DFT results

| compound | space group | case | method | remark | ω_max(Γ) [cm⁻¹] |
|---|---|---|---|---|---|
| tetragonal Ga2SbBi | P-4m2 | - | DFT-PBEsol | without LO-TO splitting | 205 |
| rhombohedral Ni6In5Sn | R32 | - | DFT-PBEsol | without LO-TO splitting | 234 |
| Nb4B2SnAs | P-6m2 | - | DFT-PBEsol | without LO-TO splitting | 631 |
| ZnTeO4 | P2/c | at 12 GPa | DFT-PBEsol | without LO-TO splitting | 810 |
| tetragonal NaAlSiSe4 | I-4 | - | DFT-HSE06 | without LO-TO splitting | 428 |
| rhombohedral Sb3As | R-3m | - | optB88-vdW | without LO-TO splitting | 184 |
| MgTe | R-3m | - | vdW-DF | without LO-TO splitting | 238 |
| perovskite Ti3AlC | - | - | PET-OMat-S (machine-learned potential) | without LO-TO splitting | 698 |
| SnFe3Ge2 | P6/mmm | -0.5% uniaxial strain along [11-20] | SevenNet-l3i5 (machine-learned potential) | without LO-TO splitting | 278 |
| tetragonal IrCo3Al4 | P4/mmm | - | PET-OMat-S (machine-learned potential) | without LO-TO splitting | 421 |
| cubic V3W5 | Im-3m | (110) in-plane biaxial strain of +1.5%, no out-of-plane cell relaxation | DFT-PBEsol | without LO-TO splitting | 290 |
| monoclinic BaLaF5 | C2/c | - | DFT-r2SCAN | without LO-TO splitting | 419 |
| rhombohedral YGaH6 | R-3m | +2% (0001) biaxial strain | PET-OMAD-S (machine-learned potential) | without LO-TO splitting | 1547 |
| orthorhombic TaMoN2 | Cmc2_1 | - | PET-OMAD-S (machine-learned potential) | without LO-TO splitting | 558 |
| CdNiC2O6 | R-3 | - | DFT-r2SCAN | without LO-TO splitting | 1419 |
| spinel MgV2O4 | - | +1.6% [001] uniaxial strain, lateral dimensions fixed | DFT-PBEsol | not the ground state; without LO-TO splitting | 658 |